Task: estimate the rVV10 result for a sheet of YBr3 [R-3] (1 layer).
Answer: theoretical Eg (direct) 3.922 eV

Task: estimate the PET-OMat-S (machine-learned potential) result for tetragonal Ba₂CrO₃F [P4/nmm].
Answer: lowest zone-centre optic mode frequency (negative when imaginary) 30.93 cm^-1

Q: What does PBEsol+DMFT give for orthorhombic Co₄Pt₃Ni [Immm]?
A: The largest persistent d-electron local moment in the paramagnet is 1.158 Bohr magnetons, the largest instantaneous d-shell magnetic moment is 1.753 Bohr magnetons and the mass enhancement m*/m is 2.501.

Q: What does optB86b-vdW give for the In_Co defect in CaF2-type cobalt disilicide (1-in-16 replacement) (remark: doubtful: it includes the strain energy of another functional's geometry)?
A: The substitutional energy is 3.97 eV.

Q: What does SCAN give for a freestanding sheet of triclinic antimony trisulfide [P-1] (layer count 2)?
A: The VBM depth below vacuum is 5.72 eV.

Q: What does LDA give for the (100) surface of Ga2AlAs3 [C2] (12.0 Å film)?
A: The E_vac − E_CBM is 4.36 eV.

Task: estimate the PBEsol result for a (001) slab of IrBiO₄ (~7 Å thick, indexed on the ordered crystal's axes, outermost Bi replaced by As).
Answer: WF 5.86 eV

Task: estimate the PBEsol result for the (10-10) surface of UCoAl [P-62m] (22.3 Å film).
Answer: average nearest-neighbor distance ⟨dNN⟩ 2.543 Å, slab thickness between the outermost nuclei 21.05 Å and shortest interatomic distance 2.405 Å

Q: What does r2SCAN give for the (110) surface plane of half-Heusler TaCoSn (film 8.3 angstroms in thickness)?
A: The E_surf is 2.38 J m-2.

Task: estimate the HSE06 result for the Mn_Fe defect in CuAl2-type iron digermanide (1-in-8 replacement) (remark: doubtful).
Answer: substitutional energy 0.19 eV

Task: estimate the r2SCAN result for Pt4Au5 [I4/mmm].
Answer: length of lattice vector a 8.626 Å and c-axis lattice parameter 3.985 Å

Q: What does PBEsol+DMFT give for the (100) surface plane of monoclinic YFeF₆ [C2/m] (film 7.9 angstroms in thickness)?
A: The largest persistent d-electron local moment in the paramagnet is 4.837 Bohr magnetons and the largest instantaneous d-shell magnetic moment is 4.852 Bohr magnetons.

Task: estimate the HSE06 result for the (010) surface of HfZr3N2 [Amm2] (15.2 Å film) (remark: doubtful: it includes the strain energy of another functional's geometry).
Answer: E_surf 2.25 J m-2

Q: What does HSE06 give for the neutral Vac_Pt defect in half-Heusler MgPtSn (24 atoms/cell)?
A: The mean density of states in a window of roughly ±0.4 eV centred on EF is 0.375 states/eV per atom.

Task: estimate the r2SCAN result for the (100) surface of Pt5Sn [Cmmm] (10.0 Å film).
Answer: theoretical band gap Eg 0.00 eV

Task: estimate the HSE06 result for Mn substituting for Ti (next to 5 C and 1 N) in TiNbCN [C2/m] (1 in 12).
Answer: mean density of states in a window of roughly ±0.4 eV centred on EF 0.279 states/eV per atom, degree of spin polarisation around EF 0.83 %, net magnetic moment of the simulation cell (spin only) 4.384 Bohr magnetons and maximum spin magnetic moment on a single atom 3.797 Bohr magnetons

Task: estimate the MS0 result for the Pb_Al defect in monoclinic Zr₆AlC₄ [P2₁/m] (1-in-4 replacement) (remark: doubtful: it includes the strain energy of another functional's geometry).
Answer: substitutional energy -0.02 eV

Task: estimate the PBEsol result for the (10-10) surface plane of hexagonal TaWGe [P-62m] (film 18.3 angstroms in thickness).
Answer: mean density of states in a window of roughly ±0.2 eV centred on EF 0.483 states/eV per atom

Q: What does HSE06 give for hexagonal Be₂Zr [P6/mmm]?
A: The theoretical band gap Eg is 0.00 eV.

Task: estimate the optB88-vdW result for the (110) surface plane of tetragonal V₂In [I4/mmm] (film 11.2 angstroms in thickness).
Answer: mean density of states in a window of roughly ±0.2 eV centred on EF 1.073 states/eV per atom

Q: What does HSE06 give for the neutral Vac_Cd defect (site 2 of 4) in rhombohedral Cd₄Hg₃S₆Se [R3m] (42-atom supercell, referenced to the pure elements) (remark: doubtful: it includes the strain energy of another functional's geometry)?
A: The formation enthalpy is 5.12 eV.

Q: What does r2SCAN give for Hf3ZrC4 [P4/mmm]?
A: The length of lattice vector a is 3.294 Å, the c-axis lattice parameter is 9.318 Å, the calculated density is 11.08 g/cm³, the average nearest-neighbor distance ⟨dNN⟩ is 2.318 Å and the shortest interatomic distance is 2.311 Å.

Q: What does HSE06 give for the neutral Cuᵢ defect in tetragonal LiCa₂NTe [P4/mmm] (30-atom supercell, referenced to the pure elements) (remark: doubtful: it includes the strain energy of another functional's geometry)?
A: The formation enthalpy is 2.53 eV.

Q: What does AM05 give for the (101) surface of CaZr4Zn5 [P4/mmm] (9.9 Å film)?
A: The mean density of states in a window of roughly ±0.2 eV centred on EF is 0.944 states/eV per atom.